First-principles data

Compound & Space group & System & Method & Remark & Result \\
\hline
monoclinic HfO$_{2}$ & P2$_{1}$/c, monoclinic & complex formed by a Nb dopant on a Hf site and H at an interstitial site, net spin 0 μB at charge 0 and 1 μB at charge -1 & hybrid DFT (HSE06) & the host also self-traps holes; such energies were too low in their lab check & classical (Franck-Condon) emission energy for radiative hole capture at charge -1 3.35 eV; vertical optical ionization energy, hole to the valence band, initial charge state 0 5.19 eV \\
beta-Si$_{3}$N$_{4}$ & - & complex formed by a Mg dopant on a Si site and a Si-on-N antisite, on the N site with 3 Si neighbours at a mean 1.74 Å, net spin 1 μB at charge -2 and 0 μB at charge -3 & DD-r2SCAN & the pair isn't bound at some charges; such values missed their lab check & vertical PL energy, conduction band electron captured by the defect at q = -2 0.87 eV; E$_{abs}$ for electron photoemission to the conduction band from q = -3 (vertical) 3.23 eV; classical (Franck-Condon) emission energy for radiative hole capture at charge -3 3.72 eV; vertical optical ionization energy, hole to the valence band, initial charge state -2 6.09 eV \\
HfZrO$_{4}$ & Pc, monoclinic & Ti dopant on a Hf site, net spin 0 μB at charge 0 and 1 μB at charge -1 & DD-r2SCAN & the host also self-traps holes; such values missed their lab check & classical (Franck-Condon) emission energy for radiative hole capture at charge -1 2.87 eV; vertical optical ionization energy, hole to the valence band, initial charge state 0 5.13 eV \\